MEAM (force field) predicts that L12 Pt$_{3}$Cu has a ΔE relative to Cmmm of -20.76 meV per atom.
GGA-PBEsol gives Ta$_{2}$O$_{5}$ (No. 55) a ΔE relative to Cmmm of 89.37 meV per atom.